## amorphous In-Ga-Zn oxide (In:Ga:Zn = 3:1:1), O atom (bonded to 4 In; 2.68 Å from the defect) at an O vacancy holding two H (charge +2; as one H on metal and a hydroxyl; the missing O was bonded to 3 In and 1 Zn; nearest metals In at 2.1 Å, In at 2.2 Å, Zn at 2.7 Å, In at 2.7 Å and Zn at 2.9 Å)
r2SCAN meta-GGA results
remark: such values missed their lab check; a learned potential made the glass
NQCC C_Q for ¹⁷O: 2.82 MHz
quadrupolar asymmetry parameter η_Q: 0.51

## Si(100)-(2×1):H, one H per surface dimer atom, reaction Si-H* + FeCp2 → Si-Fe(C5H5)* + CpH (ligand exchange on a hydrogen-ended surface), 1.18 nm² slab cell
r2SCAN+rVV10 results
remark: its electronic state is in doubt
difference in zero-point energy between the separated products and the separated reactants (products minus reactants): 0.00 eV

## diffusion of the pair of substitutional W and a vacancy on Al sites in bulk CsCl-type RhAl
r2SCAN meta-GGA results
remark: not checked against measurements; not relaxed in its magnetic state
E_mig: 3.74 eV

## intermediate of the gas-phase oxidative addition IrCp + CH4 → IrH(CH3)Cp, S = 1, with both the original and the newly formed bonds
PBE0-D3(BJ)//ωB97X-D3(BJ) results
remark: not checked against measurements; strong spin-orbit coupling is left out
enthalpy change from the free reactants at 298 K: -83.0 kJ/mol

## alpha-germanium, N_Ge–Oᵢ, at the measured lattice, charge 0, spin 1/2, about C1 symmetry, nucleus: Ge with 4 Ge at 2.45 Å, 6.17 Å from the atom with the most spin
r2SCAN on HSE06 geometries results
Voronoi atomic spin population ρ: 0.021 electrons

## Si₃H₈* → SiH₃SiH₂* + SiH₃* on Si-terminated TaSi₂(10-12) with 7.9 CH₃ nm⁻² preadsorbed, simulation cell of 1.53 nm² in the surface plane
RPBE//rev-vdW-DF2 results
remark: the layer has a lower arrangement that the search missed; the surface itself rearranges; counts from the reactant's rearranged layer; the top may be too high, as its layer is in a higher form than the reactant's; it binds differently on the clean surface; the clean surface's value is doubtful; further bonds break past the saddle
ΔE_a,app (covered − clean), with gas-phase reference states: 2.40 eV

## OOH on O-precovered Ir(111) (9.7 O/nm²), simulation cell of 1.03 nm² in the surface plane
optB88-vdW//rev-vdW-DF2 results
remark: the same calculation in rev-vdW-DF2 missed its lab check on clean surfaces; the layer rearranges into a higher form than its reference, and a lower one may exist; the search may have missed a lower arrangement of the layer
ΔE_form (ref. H₂O(g) and H₂(g)): 3.56 eV

## diamond (carbon), Ge_C–Cᵢ, charge -2, Cs symmetry, local vibrational mode: the 2nd highest of 5 found about its light atoms
PBEsol at r2SCAN's lattice results
remark: the defect has a further local mode, which wasn't calculated
ν_harm: 1627 cm^-1

## substitutionally doped 2H-MoS₂ (P63/mmc, Cl on S, site fraction 6.25%, N_Cl = 2.3×10²¹ cm⁻³), bulk van der Waals crystal, ordered neutral dopants, lattice fixed at undoped-host r2SCAN+rVV10 values, 3m site, without spin-orbit coupling
r2SCAN on r2SCAN+rVV10 geometries results
remark: not checked against measurements; another form is close in energy, and other methods may prefer it; its carriers are neither clearly free nor bound
shift ΔE of the lowest CBM-derived majority-spin level upon doping: -0.541 eV
spectral weight of the lowest level arising from conduction-band-edge splitting in the majority-spin channel: 16 %
energy change from undoped to doped crystal for the second-lowest majority-spin sublevel of the conduction band minimum: -0.197 eV
majority-spin spectral weight of the second-lowest split conduction-band-edge level: 33 %
shift upon doping of the third-lowest split CB-edge level, spin-majority: -0.095 eV
spectral weight of the third-lowest level into which the conduction band edge splits, majority spin: 25 %

## hydroxylated α-cristobalite SiO₂(101) (single silanols, 4.9 OH/nm²), reaction O-SiH2I* + N2O → O-SiHI(OH)* + N2 (oxidant's insertion; following O-H* + SiH2I2 → O-SiH2I* + HI; the grafted Si is bonded to one O of the surface), periodic cell with a 1.63 nm² cross section
transition-state theory on HSE06-D3(BJ)//r2SCAN+rVV10 results
remark: not checked against measurements
base-10 logarithm of the forward reaction rate (s⁻¹ per vacant site) for the gaseous reactant at 1 Torr and 100 °C: -19.9
base-10 logarithm of the forward reaction rate (s⁻¹ per vacant site) for the gaseous reactant at 1 Torr and 200 °C: -15.0
base-10 logarithm of the forward reaction rate (s⁻¹ per vacant site) for the gaseous reactant at 1 Torr and 300 °C: -11.7
base-10 logarithm of the forward reaction rate (s⁻¹ per vacant site) for the gaseous reactant at 1 Torr and 400 °C: -9.4
base-10 log of the elementary-step rate constant, in s⁻¹, from the adsorbed initial state at 100 °C: -14.1
base-10 log of the elementary-step rate constant, in s⁻¹, from the adsorbed initial state at 200 °C: -8.5

## Al(CH3CH(CH2)CH3)3 adsorbed on Al/Sc-terminated Al3Sc(111) precovered with 6.9 Br per nm², 2.03 nm² cell
rev-vdW-DF2 results
Bader net charge Q_ads: -0.03 e
Δφ on adsorption: 0.04 eV
highest harmonic vibrational frequency of the adsorbate: 3000 cm^-1

## bond-breaking step that turns adsorbed CCOH into adsorbed CCO plus hydrogen adatom on Al/Ru-terminated RuAl(110)
RPBE//rev-vdW-DF2 results
transition-state energy relative to the adsorbed reactant: 1.04 eV

## Ga3AlP4 [P-43m], Rh on Al's site, an ordered alloy, with the pure elements as reservoirs
rev-vdW-DF2 with HSE06 band edges results
remark: not checked against measurements
formation energy with the Fermi level at midgap: 2.34 eV
thermodynamically stable charge state at E_F = E_VBM + E_g/2: -1 e

## Ti at the Ir(111)‖3C-SiC(111) coincidence interface, SiC being Si-terminated, solute at its lowest-energy site, one per 0.77 nm², with SiC strained 1.9% and 1.9% to fit a 4:3 surface-cell match at 30° rotation
r2SCAN meta-GGA results
remark: an idealized interface, with no sites tried inside the SiC
nearest C neighbour distance from the Ti solute: 2.55 angstrom
nearest Ir neighbour distance from the Ti solute: 2.65 angstrom
nearest Si neighbour distance from the Ti solute: 2.85 angstrom
Bader charge of the Ti solute: 1.63 e
Hirshfeld-projected local moment on the Ti impurity atom: 0.00 Bohr magnetons
titanium solute atomic volume from Voronoi analysis: 14.7 Å3

## amorphous Si₂N₂O with NH₂, OH and NH surface densities of 1.7, 3.4 and 3.4 nm⁻², respectively, etch step (*N)(*O)2Si(NH2) + HF(g) + NH3(g) → (*O)2SiF(NH2) + *NH + NH3(g) (HF breaking the Si-N back bond, with NH3 as the proton's relay), site: Si, initial bonds: O 1.63 Å, O 1.64 Å, N 1.71 Å, N 1.72 Å, bond broken: 1.72 Å, cell area: 1.18 nm²
rev-vdW-DF2//r2SCAN+rVV10 results
remark: not checked against measurements; one patch of a glass that a learned potential made; one site of one small amorphous model; the surface is metastable, as it has a lower form
overall reaction energy at the best site identified (reactants and products both separated): -0.53 eV

## gaseous SbHBr2, name: dibromohydridoantimony
binary-encounter-Bethe (BEB) theory on G0W0 levels//ωB97X-D3(BJ) results
remark: not checked against measurements
total EI cross section (70 eV): 13.7 Å²
total EI cross section (100 eV): 12.6 Å²
total EI cross section (200 eV): 9.18 Å²
total EI cross section (500 eV): 5.04 Å²
total EI cross section (1000 eV): 2.97 Å²

## rutile titania [No. 136], Ir_Ti defect, net spin moment: 1 μB for charge 0, 0 μB for charge -1
DD-r2SCAN results
remark: depends on the cell's size
(0/1−) CTL above the VBM: 1.94 eV
(0/1−) CTL below the CBM: 1.53 eV

## a-InGaZnO₄ with interstitial Cl, at a site where it rests at charge -1 as a chloride ion, with Cl bonded to Ga at 2.47 Å, In at 2.67 Å, Zn at 2.76 Å, In at 2.97 Å, Fermi level at the conduction band minimum, against ½Cl2
r2SCAN meta-GGA results
remark: a learned potential made the glass; not checked against measurements; one site in one model
formation energy in charge state -1: -0.96 eV

## Al₂SiO₅ on (0001) GaN, Ga atom (bonded to 3 N at 1.98 to 2.00 Å; 0.0 Å from the defect's centre; 0.8 Å into the GaN from the interface at the Ga face (0001) of GaN) at a Ga dangling bond (backed by three N) (charge 0; spin moment 1 μB; 0.8 Å into the GaN from the interface at the Ga face (0001) of GaN) in a stack
r2SCAN ΔSCF on HSE06 geometries results
remark: atoms' shifts narrowly missed their lab check; one small model of the interface; the mean of any spin-split line
Ga 2p XPS peak shift towards higher binding energy from the mean peak position inside defect-free GaN: -0.21 eV

## N_O near the a-HfO₂/a-InGaZn₄O₇ interface, 2.7 Å deep in a-InGaZn₄O₇, measured from interface 1
r2SCAN meta-GGA results
remark: one site in one model; one charge is only metastable; the glass itself may hold the carrier; includes a wider rearrangement of the stack; an unsure charge correction; its depth differs with its charge; the same calculation in HSE06 missed its lab check
defect level (+4/+3) above E_V of a-InGaZn₄O₇: 1.45 eV
defect level (+3/+2) above E_V of a-InGaZn₄O₇: 1.64 eV

## intermediate in the aqueous oxidation of the Si-H bond of SiH2(NH2)-H (a cluster model of hydrogen-rich nitride or polysilazane) by peracetic acid, 3 further explicit waters, etchant at 1 mol/L, multistep oxidation; at this point: adduct
ωB97M-V/SMD//B3LYP-D4 results
Si-H Wiberg bond order (bond to the leaving group): 0.91
IAO net charge q(Si) of the central atom: 0.96 e
leaving H atom charge (IAO): -0.19 e
WBI(Si–O, new bond): 0.46

## bixbyite-phase Y₂O₃(111) after hydroxylation, with 3.1 OH/nm² in bridging positions, O atom (in CHO2; bonded to C, and to Y of the surface) of reacted HCOOH (split into CHO2 (on Y) and H (on O)), surface concentration Γ = 0.52 nm⁻²
PBEsol ΔSCF on r2SCAN+rVV10 geometries results
remark: not checked against measurements; other products may be lower
O 1s binding energy minus that of O bonded to C in gaseous HCOOH: -2.64 eV

## bare monoclinic HfO2(001), C atom (in C2H6N; bonded to 3 H and N; one of 2 alike) of reacted SiH(NMe2)3 (split into C4H13N2Si (on Hf and O) and C2H6N (on Hf)), coverage 0.95 per nm²
r2SCAN+rVV10 results
remark: the surface is metastable, as it has a lower form; other products may be lower
smallest bonded C–H distance: 1.09 angstrom
longest C–H bond length: 1.10 angstrom
interatomic distance between bonded C and N atoms: 1.45 angstrom
perpendicular height above the outermost heavy atom of the adsorbate-free substrate: 2.1 angstrom

## zinc- and zirconium-codoped wurtzite GaN, with 8.33% and 8.33% of cation sites occupied, respectively, (0001) film biaxially strained by 0%, one Ga₄₀Zn₄Zr₄N₄₈ SQS, P reversal in 48 f.u., lowest path found, path unconstrained
r2SCAN+rVV10 results
saddle-point volume per cation site: 23.80 Å3
lattice parameter ratio c/a of the transition-state structure: 1.641
calculated bandgap energy (at the transition state): 1.9 eV